{"compound": "bobierrite (Mg₃(PO₄)₂·8H₂O)", "system": "(010) facet", "method": "r2SCAN+rVV10", "VBM depth below vacuum [eV]": 6.59}
{"compound": "rhombohedral silver antimony selenide (AgSbSe₂)", "space_group": "#166", "system": "(101̄4) facet", "method": "r2SCAN+D4", "VBM depth below vacuum [eV]": 4.29}
{"compound": "tetragonal Ag₂HgZnF₄(110)", "space_group": "#121", "method": "DFT (r2SCAN)", "VBM depth below vacuum [eV]": 5.96}
{"compound": "orthorhombic boron trioxide (B₂O₃)", "space_group": "#36", "system": "(100) facet", "method": "DFT (r2SCAN)", "VBM depth below vacuum [eV]": 8.84}
{"compound": "trigonal Fe₃Sc₂GaO₉(112̄0)", "space_group": "#165", "method": "r2SCAN+U", "VBM depth below vacuum [eV]": 5.81}
{"compound": "monoclinic Si₃B₂₂C₄(010)", "space_group": "#8", "method": "DFT (r2SCAN)", "VBM depth below vacuum [eV]": 4.84}
{"compound": "orthorhombic K₃LiGe₂Si₂(001)", "space_group": "#62", "method": "DFT (r2SCAN)", "VBM depth below vacuum [eV]": 2.35}
{"compound": "SnReCl6", "space_group": "P-3", "system": "(0001) surface", "method": "r2SCAN+rVV10", "VBM depth below vacuum [eV]": 6.55}
{"compound": "orthorhombic RbK₂LiGe₂Si₂(110)", "space_group": "#59", "method": "DFT (r2SCAN)", "VBM depth below vacuum [eV]": 2.73}
{"compound": "monoclinic Pt₂MoO₇(001)", "space_group": "#14", "method": "DFT (r2SCAN)", "VBM depth below vacuum [eV]": 7.18}
{"compound": "LiGaS2", "space_group": "Pna21", "system": "(010) surface", "method": "DFT (r2SCAN)", "VBM depth below vacuum [eV]": 6.61}
{"compound": "rhombohedral BeMoN₂(112̄0)", "space_group": "#160", "method": "DFT (r2SCAN)", "VBM depth below vacuum [eV]": 4.11}
{"compound": "MgAl2Se4", "space_group": "I-4", "system": "(110) surface", "method": "r2SCAN+rVV10", "VBM depth below vacuum [eV]": 6.49}
{"compound": "trigonal CsKLiSb(0001)", "space_group": "#164", "method": "DFT (r2SCAN)", "VBM depth below vacuum [eV]": 1.33}
{"compound": "orthorhombic LaMnAsTe(001)", "space_group": "#59", "method": "r2SCAN+rVV10", "VBM depth below vacuum [eV]": 5.44}
{"compound": "orthorhombic niobium oxide phosphate (NbPO₅)", "space_group": "#20", "system": "(101) facet", "method": "DFT (r2SCAN)", "VBM depth below vacuum [eV]": 8.68}
{"compound": "BaCdO2", "space_group": "I-42d", "system": "(102) surface", "method": "DFT (r2SCAN)", "VBM depth below vacuum [eV]": 3.81}
{"compound": "BaCuCdAlSe4", "space_group": "I-4", "system": "(100) surface", "method": "r2SCAN+rVV10", "VBM depth below vacuum [eV]": 5.22}
{"compound": "monoclinic cesium iodate (CsIO₃)", "space_group": "#11", "system": "(001) facet", "method": "DFT (r2SCAN)", "VBM depth below vacuum [eV]": 6.16}
{"compound": "monoclinic ThTe₂I₂(001)", "space_group": "#12", "method": "r2SCAN+rVV10", "VBM depth below vacuum [eV]": 5.67}
{"compound": "wurtzite manganese monoxide(101̄0)", "method": "r2SCAN+U", "VBM depth below vacuum [eV]": 4.11}
{"compound": "Rb2HgP", "space_group": "R-3m", "system": "(10-11) surface", "method": "DFT (r2SCAN)", "VBM depth below vacuum [eV]": 2.49}
{"compound": "rhombohedral MgBe₄CN₂(101̄4)", "space_group": "#166", "method": "DFT (r2SCAN)", "VBM depth below vacuum [eV]": 3.43}
{"compound": "PdF4", "space_group": "Fdd2", "system": "(010) surface", "method": "DFT (r2SCAN)", "VBM depth below vacuum [eV]": 10.25}